DFT results

Task: estimate the MGGAC result for CsRbSe2 (Pmc21).
Answer: theoretical minimum direct band gap 2.213 eV

Q: What does HISS give for NaLiTe (Pnma)?
A: The theoretical minimum direct band gap is 3.597 eV.

Task: estimate the HISS result for Ge5Si3 (R3m).
Answer: theoretical minimum direct band gap 1.676 eV

Task: estimate the DSH result for CsKTe (P4/nmm).
Answer: theoretical minimum direct band gap 3.630 eV

Task: estimate the MS-PBEl result for Ti2PdTe3Se3 (R3) (remark: doubtful: the gap is so narrow that the bands may be crossed or inverted).
Answer: theoretical minimum direct band gap 0.527 eV

Task: estimate the DFT-HSE06 result for HgCd3STe3 (R3m).
Answer: theoretical minimum direct band gap 0.638 eV

Q: What does PBE0-1/3 give for Zn4Se3Te (Pmm2)?
A: The theoretical minimum direct band gap is 3.257 eV.

As measured, unstrained Zn2SiO4 (willemite, R-3) has a band gap of 5.4 eV.
Q: What does DFT-HSE06 give for Zn2SiO4 (I-42m) (uniaxial strain ε = -0.5% along [001])?
A: The theoretical minimum direct band gap is 5.152 eV.